Computed values

crystal & case & functional & remark & Co dopant magnetic moment [μ_B] \\
\hline
Co substituting for Si at the Σ3 (112)[1-10] symmetric tilt grain boundary in fluorite CoSi2 & 2.89 solute atoms per nm² & DFT-r2SCAN & the functionals differ on the solute's moment & 1.40 \\
grain-boundary Co in fcc Cu (Σ13 symmetric tilt, plane (431), axis [-111]) & substituting for Cu, 3.07 solute atoms per nm² & DFT-PBEsol & - & 1.49 \\
Co substituting for Al at the Σ3 (112)[1-10] symmetric tilt grain boundary in CsCl-type RuAl & 2.29 solute atoms per nm² & DFT-r2SCAN & the functionals differ on the solute's moment & 1.89 \\
Co in the Σ = 5 (210) symmetric tilt boundary of fcc Rh, tilt axis [001] & substituting for Rh, 3.1 solute atoms per nm² & DFT-PBEsol & - & 1.64 \\
Co at the symmetric (11-22)[1-100] tilt GB in Ru (hcp) & substituting for Ru, 1.06 solute atoms per nm² & DFT-PBEsol & the functionals differ on the solute's moment & 0.00 \\
Co substituting for Al at the Σ3 (112)[1-10] symmetric tilt grain boundary in CsCl-type NiAl & 4.98 solute atoms per nm² & DFT-PBEsol & the solute changed the boundary's structure; the functionals differ on the solute's moment & 0.35 \\